First-principles data

## In2B3As5 (Fmm2), at 0.5 GPa
LDA results
volume: 18.4 Å³ per atom

## ZnSn2O5 (Cmcm)
LAK results
remark: doubtful: it includes the strain energy of another functional's geometry
formation energy: -1.89 eV per atom

## Ru2CoPdSi8 (R3m), at 9 GPa
WC results
calculated band gap: 0.00 eV

## HfVSi4 (Amm2)
GGA-PBE results
density of states within about 0.2 eV of the Fermi level: 0.615 states/eV per atom

## BaPbTi2O6 (P4/mmm)
GGA-PBEsol results
volume: 12.4 Å³ per atom

## Mo4S3Se3Te2 (P3m1)
LDA results
remark: doubtful: the gap is so narrow that the bands may be inverted
hole mass (harmonic mean over directions): 0.819 m_e

## ReSeTe (P-6m2)
r²SCAN+rVV10 results
density of states within about 0.2 eV of the Fermi level: 0.920 states/eV per atom

## Hf2Pb3C3Sn2 (R3m), at 2 GPa
LDA results
density of states within about 0.2 eV of the Fermi level: 0.511 states/eV per atom

## H2CdO2 (P-3m1), -1.5% uniaxial strain along [0001], other dimensions held
HSE06@PBE results
calculated smallest direct gap: 3.678 eV

## TaInB4 (Pmmm)
MACE-MPA-0 (machine-learned potential) results
volume: 10.2 Å³ per atom

## SnSi3 (R3m), +1% uniaxial strain along [11-20]
GGA-PBEsol results
lattice constant a: 4.035 Å
lattice constant c: 19.83 Å
density: 3.593 g/cm³
mean distance to the nearest neighbour: 2.412 Å
shortest distance from Si to its first shell of neighbours: 2.343 Å
longest distance from Si to its first shell of neighbours: 2.595 Å

## Ag2TaNbO6 (R3)
SevenNet-0 (machine-learned potential) results
lowest optical phonon at the zone centre (negative if imaginary): 49.22 cm⁻¹